According to r²SCAN+rVV10, Ti-doped m-Hf0.25Zr0.75O2 (P21/c), 6.25 cat% Ti (zero external stress, random alloy modelled by one Zr23Hf7Ti2O64 SQS) (remark: not checked against measurements) has a relative energy with respect to the ferroelectric Pca2_1 phase of -39.3 meV per formula unit.
According to r²SCAN+rVV10, (Ca,Nb)-codoped HfO2 in the non-polar Pbcn phase, with Ca on 3.12% and Nb on 6.25% of cation sites (zero external stress, random alloy modelled by one Hf29Nb2CaO64 SQS) (remark: not checked against measurements) has a relative energy with respect to the ferroelectric Pca2_1 phase of 64.1 meV per formula unit.
At the PBEsol level, monoclinic (P21/c) Hf0.5Zr0.5O2 with Sr on 6.25% of the cation sites and Nb on 12.5% of the cation sites (stress-free, one quasi-random Hf13Zr13Nb4Sr2O64 cell) (remark: not checked against measurements) shows a relative energy with respect to the ferroelectric Pca2_1 phase of -65.3 meV per formula unit.
According to PBEsol, m-phase HfO2 (P21/c) containing scandium at 12.5% and molybdenum at 6.25% of all cations (zero external stress, random alloy modelled by one Hf26Sc4Mo2O64 SQS) (remark: not checked against measurements) has a relative energy with respect to the ferroelectric Pca2_1 phase of -64.0 meV per formula unit.
At the HSE06 on r²SCAN+rVV10 geometries level, non-polar orthorhombic (Pbcn) HfO2 with S on 6.25% of the anion sites (stress-free, Hf32O60S4 cell) (remark: not checked against measurements) shows a relative energy with respect to the ferroelectric Pca2_1 phase of -53.6 meV per formula unit.
At the r2SCAN level, tetragonal (P42/nmc) ZrO2 with Ba on 3.12% of the cation sites and W on 3.12% of the cation sites (stress-free, one quasi-random Zr30BaWO64 cell) (remark: the same calculation in r2SCAN+rVV10 missed its lab check) shows a relative energy with respect to the ferroelectric Pca2_1 phase of 8.6 meV per formula unit.
According to r²SCAN+rVV10, m-phase Hf0.5Zr0.5O2 (P21/c) containing calcium at 3.12% and tantalum at 6.25% of all cations (zero external stress, random alloy modelled by one Zr15Hf14Ta2CaO64 SQS) (remark: not checked against measurements) has a relative energy with respect to the ferroelectric Pca2_1 phase of -36.6 meV per formula unit.
According to LDA, HfO2:Sc,H (P21/c monoclinic) with 3.12% cation-site Sc and 1.56% anion-site H (zero external stress, random alloy modelled by one Hf31ScO63H SQS) (remark: not checked against measurements) has a relative energy with respect to the ferroelectric Pca2_1 phase of -51.5 meV per formula unit.